{"compound": "Li_i in amorphous Ti37Al27C36", "system": "optimized from starting points in the largest free-volume pockets, avg. over sites", "method": "RPBE on r2SCAN geometries", "remark": "the same calculation in r2SCAN missed its lab check; a learned potential made the glass; an estimate, as the glass settled further at some sites; single hops understate the barrier to diffusion", "solution energy at the transition state of the lowest-barrier hop (bulk Li reference) [eV]": 1.16}